Simulation summary

formula; system; functional; remark; result
the gas-phase protolysis HfCl4 + HBr → HfBrCl3 + HCl; -; r2SCAN-D4//ωB97X-D3(BJ); the same calculation in ωB97M-V missed its lab check on transition metals' reaction enthalpies; reaction enthalpy at 298 K 2.6 kJ/mol
the gas-phase protolysis Rh(Me-amd)(CO)2 + PH3 → Rh(PH2)(CO)2 + HMe-amd; HMe-amd: N,N'-dimethylacetamidine, Me-amd: N,N'-dimethylacetamidinate; r2SCAN-D4//ωB97X-D3(BJ); the same calculation in ωB97M-V missed its lab check on transition metals' reaction enthalpies; reaction enthalpy at 298 K 88.9 kJ/mol
exchange reaction RuF5(g) + Al(CH3)2Cl(g) → RuClF4(g) + Al(CH3)2F(g); -; PBE0-D3(BJ)//ωB97X-D3(BJ); not checked against measurements; reaction enthalpy at 298 K -83.7 kJ/mol
gas-phase silylation reaction Mo(N(CH3)2)4 + SiH2Cl2 → Mo(N(CH3)2)3(SiHCl2) + HN(CH3)2; -; r2SCAN-D4//ωB97X-D3(BJ); not checked against measurements; reaction enthalpy at 298 K 17.0 kJ/mol
the gas-phase ligand exchange TaH2I3 + BH3 → TaH3I2 + BH2I; -; ωB97M-V//ωB97X-D3(BJ); not checked against measurements; "reaction enthalpy at 298 K 71.2 kJ/mol; Gibbs energy of reaction at 100 °C and 1 bar 57.3 kJ/mol; Gibbs energy of reaction at 200 °C and 1 bar 53.0 kJ/mol; Gibbs energy of reaction at 300 °C and 1 bar 48.6 kJ/mol; Gibbs energy of reaction at 400 °C and 1 bar 44.0 kJ/mol"
the gas-phase protolysis Sn(CH3)3I + HI → Sn(CH3)2I2 + CH4; -; CCSD(T)//ωB97X-D3(BJ); -; reaction enthalpy at 298 K -127.2 kJ/mol
homogeneous gas-phase protolytic reaction between Rh(CH3O)2Cl and CH3OH producing Rh(CH3O)3 and HCl; -; PBE0-D3(BJ)//ωB97X-D3(BJ); the same calculation in ωB97M-V missed its lab check on transition metals' reaction enthalpies; reaction enthalpy at 298 K 56.4 kJ/mol
exchange reaction HfI4(g) + SiH(CH3)3(g) → HfHI3(g) + SiI(CH3)3(g); -; r2SCAN-D4//ωB97X-D3(BJ); not checked against measurements; reaction enthalpy at 298 K 93.0 kJ/mol
gas-phase ligand exchange Ta((CH3)3CN)(N(CH3)2)3 + SiH2Cl2 → TaH((CH3)3CN)(N(CH3)2)2 + SiHCl2N(CH3)2; -; PW6B95-D3(BJ)//ωB97X-D3(BJ); not checked against measurements; reaction enthalpy at 298 K 17.6 kJ/mol
homogeneous gas-phase protolytic reaction between Sn(OH)Cl and H2O producing Sn(OH)2 and HCl; -; CCSD(T)//ωB97X-D3(BJ); -; reaction enthalpy at 298 K 61.4 kJ/mol
exchange reaction Al(CH3)2Cl(g) + SiH2I2(g) → Al(CH3)2I(g) + SiH2ClI(g); -; PBE0-D3(BJ)//ωB97X-D3(BJ); not checked against measurements; reaction enthalpy at 298 K 0.1 kJ/mol
gas-phase ligand transfer Cu(acac)2 + BCl3 -> Cu(acac)Cl + BCl2OC(CH3)(CHC(CH3)(O)); acac: acetylacetonate; ωB97M-V//ωB97X-D3(BJ); not checked against measurements; "reaction enthalpy at 298 K -79.1 kJ/mol; Gibbs energy of reaction at 100 °C and 1 bar -84.9 kJ/mol; Gibbs energy of reaction at 200 °C and 1 bar -86.4 kJ/mol; Gibbs energy of reaction at 300 °C and 1 bar -87.8 kJ/mol; Gibbs energy of reaction at 400 °C and 1 bar -89.2 kJ/mol"
the gas-phase protolysis SiF4 + HN(CH3)2 → SiF3N(CH3)2 + HF; -; PW6B95-D3(BJ)//ωB97X-D3(BJ); -; reaction enthalpy at 298 K 63.8 kJ/mol
the gas-phase ligand exchange InF3 + BCl3 → InClF2 + BCl2F; -; r2SCAN-D4//ωB97X-D3(BJ); not checked against measurements; reaction enthalpy at 298 K -120.0 kJ/mol
exchange reaction MoI4(g) + BCl3(g) → MoClI3(g) + BCl2I(g); -; PW6B95-D3(BJ)//ωB97X-D3(BJ); not checked against measurements; reaction enthalpy at 298 K 39.4 kJ/mol
gas-phase oxidative addition Rh(EtCp)(CO) + H2S → RhH(EtCp)(SH)(CO); -; ωB97M-V//ωB97X-D3(BJ); this method missed its lab check on transition metals' reaction enthalpies; "reaction enthalpy at 298 K -151.1 kJ/mol; Gibbs energy of reaction at 100 °C and 1 bar -90.1 kJ/mol; Gibbs energy of reaction at 200 °C and 1 bar -73.5 kJ/mol; Gibbs energy of reaction at 300 °C and 1 bar -57.1 kJ/mol; Gibbs energy of reaction at 400 °C and 1 bar -40.8 kJ/mol"
gas-phase oxidative addition Rh(MeCp) + CH4 → RhH(MeCp)(CH3); -; PW6B95-D3(BJ)//ωB97X-D3(BJ); the same calculation in ωB97M-V missed its lab check on transition metals' reaction enthalpies; reaction enthalpy at 298 K -50.1 kJ/mol
the gas-phase ligand exchange GaH(C2H5)2 + BH3 → GaH2(C2H5) + BH2CH2CH3; -; PBE0-D3(BJ)//ωB97X-D3(BJ); not checked against measurements; reaction enthalpy at 298 K -32.9 kJ/mol
gas-phase protolysis of Rh(hfac)(CO)2 by CH3OH to Rh(CH3O)(CO)2 + H(hfac); Hhfac: hexafluoroacetylacetone (enol), hfac: hexafluoroacetylacetonate; PW6B95-D3(BJ)//ωB97X-D3(BJ); the same calculation in ωB97M-V missed its lab check on transition metals' reaction enthalpies; reaction enthalpy at 298 K 160.9 kJ/mol
gas-phase ligand exchange Sc(Me-amd)Cp2 + BH3 → ScHCp2 + BH2N(C(CH3)(NCH3))(CH3); Me-amd: N,N'-dimethylacetamidinate; r2SCAN-D4//ωB97X-D3(BJ); not checked against measurements; reaction enthalpy at 298 K 54.6 kJ/mol
formation of RhH(C2H5)I(CO)3 from RhH(CO)3 and CH3CH2I by gas-phase oxidative addition; -; ωB97M-V//ωB97X-D3(BJ); this method missed its lab check on transition metals' reaction enthalpies; "reaction enthalpy at 298 K -61.2 kJ/mol; Gibbs energy of reaction at 100 °C and 1 bar 7.6 kJ/mol; Gibbs energy of reaction at 200 °C and 1 bar 27.0 kJ/mol; Gibbs energy of reaction at 300 °C and 1 bar 46.4 kJ/mol; Gibbs energy of reaction at 400 °C and 1 bar 65.8 kJ/mol"
gas-phase protolysis Rh(C2H4)2Cp + CH3SH → Rh(C2H4)2(CH3S) + CpH; -; PBE0-D3(BJ)//ωB97X-D3(BJ); the same calculation in ωB97M-V missed its lab check on transition metals' reaction enthalpies; reaction enthalpy at 298 K 111.3 kJ/mol
formation of RuH(SiHCl2)Cl2(CO)2 from RuCl2(CO)2 and SiH2Cl2 by gas-phase oxidative addition; -; PW6B95-D3(BJ)//ωB97X-D3(BJ); "the same calculation in ωB97M-V missed its lab check on transition metals' reaction enthalpies; a species has a lower, rearranged form; a species has a lower isomer"; reaction enthalpy at 298 K -36.1 kJ/mol
gas-phase abstraction Rh(EtCp)(cod) + OH → Rh(cyclo[C(CHCH3)CHCHCHCH])(cod) + H2O; cod: 1,5-cyclooctadiene; PW6B95-D3(BJ)//ωB97X-D3(BJ); the same calculation in ωB97M-V missed its lab check on transition metals' reaction enthalpies; reaction enthalpy at 298 K -125.6 kJ/mol
the gas-phase ligand exchange IrH3F3 + AlH3 → IrH4F2 + AlH2F; -; ωB97M-V//ωB97X-D3(BJ); "not checked against measurements; a species has a lower, rearranged form; strong spin-orbit coupling is left out; a species is a high-lying quartet, not what would really form"; "reaction enthalpy at 298 K -201.3 kJ/mol; Gibbs energy of reaction at 100 °C and 1 bar -209.3 kJ/mol; Gibbs energy of reaction at 200 °C and 1 bar -211.5 kJ/mol; Gibbs energy of reaction at 300 °C and 1 bar -213.6 kJ/mol; Gibbs energy of reaction at 400 °C and 1 bar -215.8 kJ/mol"
reaction of W(CH3)6 with SiH4 to form W(SiH3)(CH3)5 and CH4 in the gas phase; -; r2SCAN-D4//ωB97X-D3(BJ); not checked against measurements; reaction enthalpy at 298 K -58.7 kJ/mol
gas-phase silylation reaction Sc(N(CH3)2)3 + Si2H6 → Sc(N(CH3)2)2(SiH3) + SiH3N(CH3)2; -; ωB97M-V//ωB97X-D3(BJ); not checked against measurements; "reaction enthalpy at 298 K 39.5 kJ/mol; Gibbs energy of reaction at 100 °C and 1 bar 28.1 kJ/mol; Gibbs energy of reaction at 200 °C and 1 bar 25.3 kJ/mol; Gibbs energy of reaction at 300 °C and 1 bar 22.6 kJ/mol; Gibbs energy of reaction at 400 °C and 1 bar 19.9 kJ/mol"
formation of NiH(CH3)(PF3)3 from Ni(PF3)3 and CH4 by gas-phase oxidative addition; -; PBE0-D3(BJ)//ωB97X-D3(BJ); "the same calculation in ωB97M-V missed its lab check on transition metals' reaction enthalpies; a species has a lower, rearranged form"; reaction enthalpy at 298 K 74.7 kJ/mol
exchange reaction GaF3(g) + GeH4(g) → GaHF2(g) + GeH3F(g); -; CCSD(T)//ωB97X-D3(BJ); not checked against measurements; reaction enthalpy at 298 K 4.5 kJ/mol
the gas-phase protolysis SiH3N(CH3)2 + CH3CH(CH3)OH → SiH3OCH(CH3)2 + HN(CH3)2; -; PW6B95-D3(BJ)//ωB97X-D3(BJ); -; reaction enthalpy at 298 K -41.1 kJ/mol
bimolecular gas-phase insertion step GeH2 + TiBr4 → Ti(GeH2Br)Br3; -; PBE0-D3(BJ)//ωB97X-D3(BJ); "the same calculation in ωB97M-V missed its lab check on transition metals' reaction enthalpies; the bond is only partly broken in the product"; reaction enthalpy at 298 K -120.3 kJ/mol
gas-phase ligand exchange Pt(CH3)2(cod) + BCl3 → Pt(CH3)(cod)Cl + BCl2CH3; cod: 1,5-cyclooctadiene; PW6B95-D3(BJ)//ωB97X-D3(BJ); not checked against measurements; reaction enthalpy at 298 K -63.9 kJ/mol